Simulation summary

* H1 N1 Na2 O4 [P1]: r2SCAN+rVV10 crystallographic density Dx 2.08 g/cm^3, cohesive energy 3.76 eV/atom
* Hf1 Si1 Ti1 [P4/nmm]: r2SCAN crystallographic density Dx 8.19 g/cm^3, cohesive energy 6.02 eV/atom, DOS(EF) 0.475 per eV per atom
* Cu2ZnSiS4 [Pmn21]: r2SCAN crystallographic density Dx 4.04 g/cm^3, energy above the convex hull of competing phases -15 meV per atom, cohesive energy 3.90 eV/atom [observed: density = 3.97 g/cm³ (orthorhombic wurtz-stannite, calculated from X-ray cell)]
* Cu4 Ru4 Ti5 [I4/mmm]: r2SCAN crystallographic density Dx 8.37 g/cm^3, energy above the convex hull of competing phases 35 meV per atom, cohesive energy 5.45 eV/atom, DOS(EF) 0.36 per eV per atom
* F1 H1 Li2 O1 [I4mm]: r2SCAN+rVV10 crystallographic density Dx 1.55 g/cm^3, energy above the convex hull of competing phases 64 meV per atom, cohesive energy 4.07 eV/atom
* Li1 Sn3 [Pm-3m]: r2SCAN crystallographic density Dx 6.13 g/cm^3, energy above the convex hull of competing phases 110 meV per atom, cohesive energy 2.89 eV/atom, DOS(EF) 0.49 per eV per atom
* Ag2 Hf1 Mg1 S4 [P2/m]: r2SCAN+rVV10 crystallographic density Dx 5.95 g/cm^3, cohesive energy 4.48 eV/atom
* Be3 O4 Sr1 [P-62c]: r2SCAN crystallographic density Dx 3.65 g/cm^3, energy above the convex hull of competing phases -10 meV per atom, cohesive energy 6.06 eV/atom
* Al4 Ir3 Rh1 [P4/mmm]: r2SCAN crystallographic density Dx 12.24 g/cm^3, energy above the convex hull of competing phases 0 meV per atom, cohesive energy 6.22 eV/atom, DOS(EF) 0.19 per eV per atom
* BaFe2As2 [I4/mmm]: r2SCAN crystallographic density Dx 6.15 g/cm^3, energy above the convex hull of competing phases -90 meV per atom, cohesive energy 4.11 eV/atom
* Al1 F3 H3 K2 Li1 [R-3m]: r2SCAN+rVV10 crystallographic density Dx 2.44 g/cm^3, energy above the convex hull of competing phases 5 meV per atom, cohesive energy 3.65 eV/atom
* Mg1 Pd2 Sn2 [P-3m1]: r2SCAN crystallographic density Dx 8.00 g/cm^3, cohesive energy 3.83 eV/atom, DOS(EF) 0.185 per eV per atom
* WReTe2 [P-6]: r2SCAN+rVV10 crystallographic density Dx 9.62 g/cm^3, energy above the convex hull of competing phases 74 meV per atom, cohesive energy 5.40 eV/atom, DOS(EF) 0.34 per eV per atom
* Cs1 Ga1 Te2 [C2/c]: r2SCAN+rVV10 crystallographic density Dx 4.88 g/cm^3, energy above the convex hull of competing phases -63 meV per atom, cohesive energy 3.10 eV/atom
* AlPS4 (aluminum thiophosphate) [P-42c]: r2SCAN crystallographic density Dx 2.01 g/cm^3, energy above the convex hull of competing phases -28 meV per atom, cohesive energy 3.83 eV/atom
* KAlF4 (potassium tetrafluoroaluminate) [Cm]: r2SCAN crystallographic density Dx 2.86 g/cm^3, energy above the convex hull of competing phases 18 meV per atom, cohesive energy 4.96 eV/atom
* SrPbS2 [P4/mmm]: vdW-DF-cx crystallographic density Dx 5.65 g/cm^3, energy above the convex hull of competing phases -13 meV per atom
* As1 Cu4 Li1 [Cmcm]: r2SCAN+rVV10 crystallographic density Dx 7.11 g/cm^3, cohesive energy 3.72 eV/atom, DOS(EF) 0.344 per eV per atom
* In2 Pb1 S4 [Pnma]: r2SCAN+rVV10 crystallographic density Dx 6.04 g/cm^3, energy above the convex hull of competing phases -7 meV per atom, cohesive energy 3.73 eV/atom [observed: In2 Pb1 S4 (monoclinic): density = 5.5 g/cm³]
* O1 Si3 Zr5 [P6_3/mcm]: r2SCAN crystallographic density Dx 6.10 g/cm^3, energy above the convex hull of competing phases 7 meV per atom, cohesive energy 6.42 eV/atom, DOS(EF) 0.45 per eV per atom
* CsO3 (cesium ozonide) [C2/m]: r2SCAN crystallographic density Dx 3.66 g/cm^3, cohesive energy 2.88 eV/atom
* N5 Nb3 [Cmcm]: r2SCAN crystallographic density Dx 5.64 g/cm^3, energy above the convex hull of competing phases -12 meV per atom, cohesive energy 6.48 eV/atom
* Nb3 Zr1 [Cmcm]: r2SCAN crystallographic density Dx 8.03 g/cm^3, energy above the convex hull of competing phases 78 meV per atom, cohesive energy 6.17 eV/atom, DOS(EF) 1.35 per eV per atom
* Ba2 Nd1 O6 Sb1 [R-3]: r2SCAN crystallographic density Dx 6.68 g/cm^3, energy above the convex hull of competing phases -89 meV per atom